An O atom (bonded to 1 Ga and 2 Zn; 2.65 Å from the defect) at an O vacancy holding one H (charge -1; as H on metal; the missing O was bonded to 1 Ga and 2 Zn; nearest metals Zn at 2.0 Å, Zn at 2.0 Å, Ga at 2.1 Å, In at 2.6 Å and Ga at 3.3 Å) in a-In–Ga–Zn–O with cation ratio In:Ga:Zn = 5:1:3 was studied in r2SCAN (remark: such values missed their lab check; a learned potential made the glass; metals trap two of the electrons, and in HSE06 such forms are almost never as stable as charge +1), where its ¹⁷O QCC (C_Q) equals 4.40 MHz and its ηQ equals 0.48.
Within HSE06 on r²SCAN+rVV10 geometries, a vacancy of O at the 180° domain wall on (100) in polar orthorhombic (Pca21) Hf0.5Zr0.5O2 (with the tetragonal pattern kept and the polar layers in register, cations ordered in planes that alternate along c, charge 0, defect at (0.25, 0.25, 0.25) of the non-polar parent's cell, 4-fold O site, one defect per 51 Å² of wall, wall moving with oxygen staying in its cation tetrahedron) (remark: not checked against measurements; depends on the cell's width) is found to have a total barrier to moving the same area of domain wall with no defect present of 0.297 eV.